Calculated properties

At the DD-r²SCAN level, the fluorine–vacancy complex (F_i–V_Si) in 4H-silicon carbide (space group No. 186) (lowest-energy configuration for each charge state) (remark: the spin is unsure; not checked against measurements) shows a (0/−) CTL above the VBM of 2.07 eV, a pressure derivative of the (0/-1) level position above the valence-band maximum of -1 meV/GPa and a pressure coefficient of the depth of the (0/-1) charge transition level below the conduction band edge of 4 meV/GPa.
At the DFT-HSE06 level, iridium at the indium position in cubic ordered In0.75Al0.25As (space group No. 215) (atomically ordered alloy) (remark: spin-orbit coupling matters here, and is left out; less sure for a partly filled d or f shell; a charge may not be stable) shows a (2+/+) CTL above the VBM of 0.16 eV, a (2+/+) CTL below the CBM of 0.88 eV, a (0/−) CTL above the VBM of 0.95 eV and a (0/−) CTL below the CBM of 0.08 eV.